First-principles data

With r2SCAN+U+rVV10, we obtain for cubic Fr<sub>2</sub>NaMoCl<sub>6</sub> (Fm-3m, no. 225) a magnitude of the Mo spin magnetic moment with spin-orbit coupling of 2.15 Bohr magnetons.